Rb2S (#62); hybrid DFT (HSE06); computed bandgap 3.1 eV
ScGa3N4 (#8); DD-r2SCANH with spin-orbit coupling; computed bandgap 3.8 eV